| Crystal | Space group | Method | Electron band mass [m₀] | experiment |
|---|---|---|---|---|
| ZnAs₂ | I4₁22, No. 98 | r2SCAN | 0.19 | ZnAs2 (monoclinic, P21/c): electron mass = 0.35 m_e |
| Cs₅In(P₂Se₆)₂ | P4₂/m, No. 84 | r2SCAN+rVV10 | 0.86 | - |
| RbTlCl₂F₂ | Cmcm, No. 63 | r2SCAN+rVV10 | 0.62 | - |
| Ba2AsN2 | C2/m | r2SCAN+rVV10 | 0.61 | - |